Task: estimate the r²SCAN result for Ti2TaWCo8Ni4 (Fmm2, No. 42) (remark: doubtful).
Answer: ΔH_mix relative to TiTaCo4Ni2 (Pmm2) and TiWCo4Ni2 (Pmm2) 0.100 meV per atom